Computed values

When orthorhombic LiCrTiO4 (space group Imma) ((010)-plane biaxial strain: +1.6%) is calculated with GGA-PBEsol, the calculated band gap E_g is 0.93 eV.